First-principles data

Rb2CoTe3O12 (R-3m), neutral O vacancy | r²SCAN+U | total magnetic moment change ΔM upon vacancy formation: 0.00 μ_B
Ba₂₃Sr₆NiO₃₀ (No. 1) | PBE0 | calculated band gap: 4.32 eV